| crystal | system | functional | remark | result |
|---|---|---|---|---|
| freestanding polar orthorhombic (Pmn2_1) HfO$_2$ (101) slab with 6 cation layers | indexed on a 3.4 × 5.1 × 3.8 Å cell, with 1 × (OH⁻ added on the positive face and H⁺ added on the negative face) per 26 Å² cell, faces named by its polarization as cut | r²SCAN+rVV10 | not checked against measurements; the film left that phase as it relaxed, and what it became depends on the search | expansion (+) or contraction (−) of the 1–2 cation layer spacing relative to bulk (numbering starts at the face the polarization points toward) -4.3 %; expansion (+) or contraction (−) of the 2–3 cation layer spacing relative to bulk (numbering starts at the face the polarization points toward) -1.0 %; expansion (+) or contraction (−) of the 3–4 cation layer spacing relative to bulk (numbering starts at the face the polarization points toward) -0.9 %; expansion (+) or contraction (−) of the 4–5 cation layer spacing relative to bulk (numbering starts at the face the polarization points toward) 0.1 %; expansion (+) or contraction (−) of the 5–6 cation layer spacing relative to bulk (numbering starts at the face the polarization points toward) -1.2 % |
| free-standing (112) slab of tetragonal (P42/nmc) Hf$_{0.5}$Zr$_{0.5}$O$_2$ with 8 cation layers | 3.6 x 3.6 x 5.2 Å reference cell for hkl, interleaved Hf and Zr planes, top and bottom surfaces each with 3 NH$_3$ adsorbed per 37 Å² cell | r²SCAN+rVV10 | not checked against measurements; it may have no barrier to the lower form; only metastable | bulk-referenced out-of-plane strain between cation planes 1 and 2 (labeled from the surface, two-face average) -15.2 %; bulk-referenced out-of-plane strain between cation planes 2 and 3 (labeled from the surface, two-face average) 9.0 %; bulk-referenced out-of-plane strain between cation planes 3 and 4 (labeled from the surface, two-face average) -2.9 %; bulk-referenced out-of-plane strain between cation planes 4 and 5 (labeled from the surface, two-face average) 2.1 % |
| free-standing (11-20) film of 5 cation layers cut from hexagonal (P-3m1) La2O3 | indexed with a = 3.9 Å, b = 3.9 Å, c = 6.1 Å, no adsorbates | r²SCAN+rVV10 | this method missed its lab check | bulk-referenced out-of-plane strain between cation planes 1 and 2 (labeled from the surface, two-face average) -5.2 %; bulk-referenced out-of-plane strain between cation planes 2 and 3 (labeled from the surface, two-face average) 2.1 % |
| a free-standing (011) film of 8 cation layers cut from polar orthorhombic (Pca21) ZrO2 | polar axis c, at +1.5% biaxial strain, with 1 × (OH⁻ added on the positive face and H⁺ added on the negative face) per 39 Å² cell | r²SCAN+rVV10 | not checked against measurements | expansion (+) or contraction (−) of the 1–2 cation layer spacing relative to bulk (numbering starts at the face the polarization points toward) -23.5 %; expansion (+) or contraction (−) of the 2–3 cation layer spacing relative to bulk (numbering starts at the face the polarization points toward) 11.9 %; expansion (+) or contraction (−) of the 3–4 cation layer spacing relative to bulk (numbering starts at the face the polarization points toward) -4.0 %; expansion (+) or contraction (−) of the 4–5 cation layer spacing relative to bulk (numbering starts at the face the polarization points toward) 3.5 %; expansion (+) or contraction (−) of the 5–6 cation layer spacing relative to bulk (numbering starts at the face the polarization points toward) -3.4 %; expansion (+) or contraction (−) of the 6–7 cation layer spacing relative to bulk (numbering starts at the face the polarization points toward) 6.0 % |
| cubic MgO (110) slab model (rock salt, Fm-3m, 12 cation layers, no substrate) | before adsorption | r²SCAN+rVV10 | this method missed its lab check | bulk-referenced out-of-plane strain between cation planes 1 and 2 (labeled from the surface, two-face average) -13.3 %; bulk-referenced out-of-plane strain between cation planes 2 and 3 (labeled from the surface, two-face average) 6.4 %; bulk-referenced out-of-plane strain between cation planes 3 and 4 (labeled from the surface, two-face average) -2.3 %; bulk-referenced out-of-plane strain between cation planes 4 and 5 (labeled from the surface, two-face average) 1.0 %; bulk-referenced out-of-plane strain between cation planes 5 and 6 (labeled from the surface, two-face average) -0.4 %; bulk-referenced out-of-plane strain between cation planes 6 and 7 (labeled from the surface, two-face average) 0.3 % |
| substrate-free brookite-type TiO$_2$ film ((111) orientation, 5 cation layers) | indexed with a = 9.2 Å, b = 5.4 Å, c = 5.1 Å, no adsorbates | r²SCAN+rVV10 | this method missed its lab check | bulk-referenced out-of-plane strain between cation planes 1 and 2 (labeled from the surface, two-face average) -0.4 %; bulk-referenced out-of-plane strain between cation planes 2 and 3 (labeled from the surface, two-face average) 0.3 % |
| Pbcn SnO$_2$ (100) slab model (α-PbO$_2$ prototype, 6 cation layers, no substrate) | indexed with a = 4.7 Å, b = 5.7 Å, c = 5.2 Å, no adsorbates | r²SCAN+rVV10 | this method missed its lab check | bulk-referenced out-of-plane strain between cation planes 1 and 2 (labeled from the surface, two-face average) -0.9 %; bulk-referenced out-of-plane strain between cation planes 2 and 3 (labeled from the surface, two-face average) -0.3 %; bulk-referenced out-of-plane strain between cation planes 3 and 4 (labeled from the surface, two-face average) 0.0 % |
| a free-standing (110) film of 8 cation layers cut from cubic (fluorite, Fm-3m) CeO2 | with 1 H2O taken up on each face per 42 Å² cell | r²SCAN+rVV10 | not checked against measurements; sensitive to the arrangement of H | relaxation of the metal-layer spacing d_1,2 compared with the bulk crystal (first layer on the side with the higher vacuum energy level) -5.7 %; relaxation of the metal-layer spacing d_2,3 compared with the bulk crystal (first layer on the side with the higher vacuum energy level) 2.7 %; relaxation of the metal-layer spacing d_3,4 compared with the bulk crystal (first layer on the side with the higher vacuum energy level) -1.2 %; relaxation of the metal-layer spacing d_4,5 compared with the bulk crystal (first layer on the side with the higher vacuum energy level) 1.0 %; relaxation of the metal-layer spacing d_5,6 compared with the bulk crystal (first layer on the side with the higher vacuum energy level) -1.2 %; relaxation of the metal-layer spacing d_6,7 compared with the bulk crystal (first layer on the side with the higher vacuum energy level) 2.7 % |
| free-standing (110) film of 16 cation layers cut from zinc blende (F-43m) GaN | indexed with a = 4.5 Å, b = 4.5 Å, c = 4.5 Å, no adsorbates | r²SCAN+rVV10 | this method missed its lab check | bulk-referenced out-of-plane strain between cation planes 1 and 2 (labeled from the surface, two-face average) -15.8 %; bulk-referenced out-of-plane strain between cation planes 2 and 3 (labeled from the surface, two-face average) 3.9 %; bulk-referenced out-of-plane strain between cation planes 3 and 4 (labeled from the surface, two-face average) -1.3 %; bulk-referenced out-of-plane strain between cation planes 4 and 5 (labeled from the surface, two-face average) 0.3 %; bulk-referenced out-of-plane strain between cation planes 5 and 6 (labeled from the surface, two-face average) -0.2 %; bulk-referenced out-of-plane strain between cation planes 6 and 7 (labeled from the surface, two-face average) -0.1 % |
| freestanding 10-cation-layer (010) slab cleaved from bulk C2/m β-Ga$_2$O$_3$ | indexed with a = 12.2 Å, b = 3.0 Å, c = 5.8 Å, no adsorbates | r²SCAN+rVV10 | this method missed its lab check | bulk-referenced out-of-plane strain between cation planes 1 and 2 (labeled from the surface, two-face average) 14.3 %; bulk-referenced out-of-plane strain between cation planes 2 and 3 (labeled from the surface, two-face average) -3.2 %; bulk-referenced out-of-plane strain between cation planes 3 and 4 (labeled from the surface, two-face average) 2.1 %; bulk-referenced out-of-plane strain between cation planes 4 and 5 (labeled from the surface, two-face average) -1.3 %; bulk-referenced out-of-plane strain between cation planes 5 and 6 (labeled from the surface, two-face average) 1.0 % |
| a free-standing (11-20) film of 5 cation layers cut from α (corundum, R-3c) Al2O3 | indexed on a 4.8 × 4.8 × 13.0 Å cell, bare | r²SCAN+rVV10 | this method missed its lab check | bulk-referenced out-of-plane strain between cation planes 1 and 2 (labeled from the surface, two-face average) -0.7 %; bulk-referenced out-of-plane strain between cation planes 2 and 3 (labeled from the surface, two-face average) 0.3 % |
| Pbcn GeO$_2$ (001) slab model (α-PbO$_2$ prototype, 10 cation layers, no substrate) | indexed with a = 4.3 Å, b = 5.3 Å, c = 4.8 Å, no adsorbates | r²SCAN+rVV10 | this method missed its lab check | bulk-referenced out-of-plane strain between cation planes 1 and 2 (labeled from the surface, two-face average) 2.0 %; bulk-referenced out-of-plane strain between cation planes 2 and 3 (labeled from the surface, two-face average) 0.6 %; bulk-referenced out-of-plane strain between cation planes 3 and 4 (labeled from the surface, two-face average) -0.1 %; bulk-referenced out-of-plane strain between cation planes 4 and 5 (labeled from the surface, two-face average) 0.0 %; bulk-referenced out-of-plane strain between cation planes 5 and 6 (labeled from the surface, two-face average) -0.1 % |
| isolated AlN(11$\bar{2}$0) slab of 10 cation planes built from the P6_3mc wurtzite phase | after adsorption of 3 HF per 27 Å² on each of the two surfaces | r²SCAN+rVV10 | not checked against measurements | bulk-referenced out-of-plane strain between cation planes 1 and 2 (labeled from the surface, two-face average) 17.9 %; bulk-referenced out-of-plane strain between cation planes 2 and 3 (labeled from the surface, two-face average) -6.0 %; bulk-referenced out-of-plane strain between cation planes 3 and 4 (labeled from the surface, two-face average) 2.7 %; bulk-referenced out-of-plane strain between cation planes 4 and 5 (labeled from the surface, two-face average) -1.4 %; bulk-referenced out-of-plane strain between cation planes 5 and 6 (labeled from the surface, two-face average) 1.1 % |
| a free-standing (10-10) film of 6 cation layers cut from wurtzite (P63mc) ZnO | at -2% biaxial strain, bare | r²SCAN+rVV10 | this method missed its lab check | bulk-referenced out-of-plane strain between cation planes 1 and 2 (labeled from the surface, two-face average) -3.1 %; bulk-referenced out-of-plane strain between cation planes 2 and 3 (labeled from the surface, two-face average) -0.5 %; bulk-referenced out-of-plane strain between cation planes 3 and 4 (labeled from the surface, two-face average) -0.2 % |